{"compound": "Li₂TaNbO₆", "space_group": "No. 146", "system": "neutral V_Nb, vs. pure elements, 40 atoms/cell", "method": "DFT (PBE)", "ΔEf [eV]": 17.12}
{"compound": "ordered Ta₀.₂₅Nb₀.₇₅N", "space_group": "No. 8", "system": "O_N (next to 6 Nb), on 1 of 12 sublattice sites", "method": "r2SCAN meta-GGA", "substitution energy [eV]": -1.04}
{"compound": "MnVO₄", "space_group": "No. 31", "method": "WC", "N(E) within ~0.4 eV of EF [states/eV per atom]": 0.331, "spin polarization ratio near the Fermi energy [%]": 79.17, "maximum local spin moment [Bohr magnetons]": 2.797}
{"compound": "Sc₂V(112̄0)", "space_group": "No. 187", "system": "d_slab = 4.7 Å", "method": "DFT (PBEsol)", "mean nearest-neighbour distance [Å]": 2.635, "slab thickness between the outermost nuclei [Å]": 2.843, "shortest interatomic distance [Å]": 2.574}